Calculations on a perovskite (BaZrO3)_8 cell with Mg occupying 1 and Nb occupying 2 of the Zr positions (zero-stress geometry in P4/m, lowest-energy atomic arrangement found, axes chosen so that a_pc ≤ b_pc ≤ c_pc) with PBEsol on r2SCAN+rVV10 geometries (remark: not checked against measurements; its symmetry isn't settled) yield a mean Born effective charge of O along a of -2.91 e, a mean Born effective charge of O along b of -2.90 e and a mean Born effective charge of O along c of -2.90 e.